formula	case	functional	remark	energy of zero-point vibrations [eV]
gaseous SnCl3(hfac)⁺	doublet, cation of: trichloro(hexafluoroacetylacetonato)tin	ωB97X-D3(BJ)	-	1.905
gaseous Mn(SiH3)(CO)5⁻	doublet, anion of: pentacarbonyl(silyl)manganese	ωB97X-D3(BJ)	-	1.818
gaseous GaMe3(py)	name: trimethyl(pyridine)gallium	ωB97X-D3(BJ)	-	5.423
gaseous WO2(NEt2)2⁺	doublet, cation of: bis(diethylamido)dioxotungsten	ωB97X-D3(BJ)	-	7.790
gaseous NiH(iPr-amd)⁻	doublet, anion of: (N,N'-diisopropylacetamidinato)hydridonickel	ωB97X-D3(BJ)	-	6.741
gaseous Nb(O)HEt2	name: diethylhydridooxoniobium	ωB97X-D3(BJ)	-	3.783
gaseous Ru(CO)4(py)	name: tetracarbonyl(pyridine)ruthenium	ωB97X-D3(BJ)	-	3.410
gaseous Ge(MeCp)2⁻	doublet, rearranged, anion of: bis(methylcyclopentadienyl)germanium	ωB97X-D3(BJ)	-	6.019
gaseous Fe(CO)4(NMe3)⁻	doublet, in loosely held pieces, anion of: tetracarbonyl(trimethylamine)iron	ωB97X-D3(BJ)	-	4.196
gaseous W(CO)4(PMe3)	name: tetracarbonyl(trimethylphosphine)tungsten	ωB97X-D3(BJ)	-	4.055
gaseous SeMe(NiPr2)⁺	doublet, cation of: (diisopropylamido)(methyl)selenium	ωB97X-D3(BJ)	the ion is at best metastable	6.395
gaseous Sn(Me-amd)2⁺	doublet, cation of: bis(N,N'-dimethylacetamidinato)tin	ωB97X-D3(BJ)	-	7.199
gaseous Sb(NEtMe)2(OH)⁺	doublet, cation of: bis(ethylmethylamido)(hydroxo)antimony	ωB97X-D3(BJ)	-	6.388
gaseous Y(vinyl)3⁻	doublet, anion of: trivinylyttrium	ωB97X-D3(BJ)	-	3.250